Ni-doped Σ7 (321)[-111] symmetric tilt grain boundary in fcc Cu, Cu substitutional site, 3.4 Å off the boundary plane, 1 solute/0.96 nm² | r²SCAN (remark: this method missed its lab check) | segregation energy from a substitutional site in bulk Cu (negative if bound): 0.02 eV
antimony at the coincidence-lattice interface of copper (111) with the titanium-terminated (111) face of TiN, solute at an Cu site, 1.1 Å from the interface plane, 0.66 nm² of interface per solute atom, matching 4:3 surface unit cells, rotated 30°, TiN at -2.4% and -2.4% strain | r²SCAN (remark: not checked against measurements; an idealized interface, with no sites tried inside the TiN) | segregation energy from a substitutional site in bulk Cu (negative if bound): -0.52 eV